DFT results

| Crystal | System | Method | Remark | Interface distance d from the film's terminal cations to the electrode's first atomic layer [Å] | Buckling of the first electrode layer [Å] | Electrode Bader charge (half nearest the interface) [e/nm²] | Average net Bader charge of the outermost F in the film [e] | Average net Bader charge of the outermost O in the film [e] | Maximum protrusion of film fluorine beyond the film's outermost cations [Å] |
|---|---|---|---|---|---|---|---|---|---|
| polar o-phase (Pca21) Hf0.5Zr0.5O2 (111) layer between two grounded Ir (111) contacts | 6 cation planes thick, ordered alloy, fcc Ir strained to fit the film, abrupt single-domain model, polarization counted from cubic fluorite, with 1/2 O removed and 1/2 F added for each outermost cation at its top interface, polarized away from the top interface, at the interface that the polarization points away from | r2SCAN+rVV10 | not checked against measurements | 2.95 | 0.19 | -0.94 | -0.79 | -1.23 | 0.94 |